Simulation summary

## a-SiO2 with a Nb3Ni overlayer
r²SCAN results
remark: a learned potential made the glass
effective work function: 3.981 eV
electrode work function (WF) after interface cleavage: 4.058 eV

## InP (110) with an Au (110) overlayer
r²SCAN+rVV10 results
smallest cross-interface atomic separation: 2.34 angstrom
potential step due to the interface dipole: 0.41 eV

## P42/mnm GeO2(100) on I41/amd Mg2NF(001)
r²SCAN+rVV10 with HSE06 band edges results
valence band lineup (GeO2 measured from Mg2NF): -2.07 eV
conduction band lineup (GeO2 measured from Mg2NF): -1.99 eV

## Ni (111) on a spinel-structured MgGa2O4 (001) substrate
r²SCAN+rVV10 results
remark: this method failed a lab check: a work of adhesion's change between two substrates
reversible work per unit area to separate the interface into two free surfaces: 1.19 J m-2
W_adh (upper limit 2 × metal surface energy): 1.19 J m-2
contact angle: 121 °